| formula | case | method | remark | electric quadrupole interaction constant C_Q(⁶⁷Zn) [MHz] |
|---|---|---|---|---|
| amorphous InGaZnO4 (cooled at 3 K/ps) | Zn atom (bonded to 4 O; 3.24 Å from the defect) at interstitial H (charge +1; as a hydroxyl; nearest metals Ga at 2.3 Å, Ga at 2.7 Å, In at 2.8 Å, Zn at 2.9 Å and In at 3.0 Å) | HSE06 on r²SCAN geometries | such values missed their lab check; a learned potential made the glass; includes a lasting rearrangement of the glass | 37.8 |
| a-In–Ga–Zn–O with cation ratio In:Ga:Zn = 3:1:1 | Zn atom (bonded to 5 O at 1.91 to 2.37 Å), defect-free, melt-quenched sample 3 | r²SCAN with semicore states | such values missed their lab check; a learned potential made the glass | 45.1 |